Simulation summary

According to r2SCAN, B at the Σ19 (116)[1-10] symmetric tilt grain boundary in bcc Mo (most stable site, one solute atom per 0.61 nm²) has a nearest Mo neighbour distance from the B solute of 2.28 Å, a net atomic charge of the B solute (Bader) of -1.09 e and a Voronoi cell volume of the B solute of 11.4 Å³.

At the r2SCAN ΔSCF level, an In atom (neighbours O at 2.08, 2.09, 2.15, 2.17, 2.18 and 2.41 Å; nearest metal Zn at 2.99 Å) in amorphous phase of InGaZnO4 (3 K/ps quench) (quenched, defect-free, sample ID 7) (remark: not checked against measurements; a learned potential made the glass) shows an In 3d core-level shift (CLS) from the mean In binding energy in the pristine film of -0.39 eV.

According to HSE06 on r2SCAN geometries, an O atom (bonded to 2 In, 1 Ga and 1 Zn; 2.33 Å from the defect) at an O vacancy (charge +2; the missing O was bonded to 2 In, 1 Ga and 1 Zn; nearest metals Zn at 2.0 Å, In at 2.2 Å, Ga at 2.3 Å, In at 2.6 Å and Zn at 3.1 Å) in In-Ga-Zn oxide (amorphous, 4:2:3 metal atomic ratio) (remark: such values missed their lab check; a learned potential made the glass) has a C_Q (e²qQ/h) of ¹⁷O of -3.04 MHz.

At the binary-encounter-Bethe (BEB) theory on Hartree-Fock orbitals with an ωB97M-V threshold level, gaseous AlMe (name: methylaluminium) (remark: not checked against measurements) shows a maximum total electron-impact ionization cross section of 7.23 Å² and a position of the maximum in the electron ionisation cross-section of 54 eV.

At the transition-state theory with Eckart tunneling on PW6B95-D3(BJ)//ωB97X-D3(BJ) level, the gas-phase abstraction AlCl3 + CH3 → AlCl2 + CH3Cl shows a log₁₀[k_∞(100 °C)/(cm³ molec⁻¹ s⁻¹)] of -27.7, a log₁₀[k_∞(200 °C)/(cm³ molec⁻¹ s⁻¹)] of -24.5, a log₁₀[k_∞(300 °C)/(cm³ molec⁻¹ s⁻¹)] of -22.4 and a log₁₀[k_∞(400 °C)/(cm³ molec⁻¹ s⁻¹)] of -20.9.

According to PBEsol, Cu replacing Al at the Σ3 (112) symmetric tilt boundary about [1-10] in Cu3Au-type Al3Sc (one solute per 1.64 nm² of boundary area) (remark: not checked against measurements; the cut leaves faces that lie above the crystal's plain ones) has a change in ideal work of separation per segregant atom, Rice-Wang thermodynamic model, segregant remaining at its as-fractured site (negative if embrittling) of 0.39 eV.

At the PBEsol on HSE06 geometries level, a N_Si-V_Si pair in c-elemental silicon (charge 0, spin 1/2, about Cs symmetry, nucleus: Si with 4 Si at 2.35 to 2.37 Å, 3.82 Å from the atom with the most spin, mean of 2 alike) shows a N↑ − N↓ in the atom's Voronoi cell of 0.035 electrons.

At the transition-state theory on rev-vdW-DF2//r2SCAN+rVV10 level, the reaction Ta(NtBu)(NMe2)3 → Ta(NtBu)(NMe2)2* + NMe2* (Ta(NtBu)(NMe2)3 = (tert-butylimido)tris(dimethylamido)tantalum) at a full inhibitor layer of aniline (bound by aniline → C6H6N* + ½ H2; 1.9 per nm²), less one molecule per cell, on bare Ru(0001) slab (lateral cell area 1.57 nm², under 10 Pa of gas) (remark: not checked against measurements; with estimated vibrations) shows an Arrhenius E_a of the reaction from the adsorbed state at 250 °C of 1.11 eV, a base-10 logarithm of the unimolecular rate constant from the adsorbed state in s⁻¹ at 250 °C of 2.4, a decadic logarithm of the reverse reaction rate constant, k in s⁻¹, at 250 °C of 8.7 and a log10 of the gross forward rate per site in s⁻¹ at 250 °C, not corrected for the reverse reaction of 2.4.

At the LAK on r2SCAN geometries level, an O atom (bonded to 3 In and 1 Zn at 1.97 to 2.22 Å) in amorphous In-Zn oxide (In:Zn = 1:1) (defect-free, quenched sample 3) (remark: such values missed their lab check; a learned potential made the glass) shows a C_Q (e²qQ/h) of ¹⁷O of -1.80 MHz.

According to harmonic transition-state theory on r2SCAN+rVV10//rev-vdW-DF2, the reaction cyclo[CH(SiH)CHCHCHCH]* → (Cp)* + SiH* on Ni/Si-terminated NiSi(010) (axes b < a < c) (remark: the same calculation in rev-vdW-DF2 missed its lab check on barriers) has a base-10 logarithm of the forward reaction rate constant in s⁻¹ at 200 °C of 5.4, a base-10 logarithm of the forward reaction rate constant in s⁻¹ at 300 °C of 6.9, a base-10 logarithm of the forward reaction rate constant in s⁻¹ at 400 °C of 7.9 and a log10(k_rev/s⁻¹) at 300 °C, per site at unit coverages of 4.4.

According to r2SCAN+rVV10, CaZrO3 crystallized in a perovskite lattice (epitaxial (001) film, +2% in-plane biaxial strain, P21/m symmetry) (remark: not checked against measurements) has a strain energy relative to the unstrained cell of 51.7 meV per formula unit and an in-plane stress (σ_xx + σ_yy)/2 (tensile positive) of 6.3 GPa.

At the PBEsol ΔSCF on r2SCAN+rVV10 geometries level, an F atom (bonded to Si of the surface) of reacted HF (split into F (on Si) and H (on N)) on beta-Si3N4 (10-10) (clean surface) (surface concentration Γ = 0.76 nm⁻²) (remark: not checked against measurements; other products may be lower) shows a F 1s core-level shift with respect to H-bound F in gaseous HF of -2.21 eV.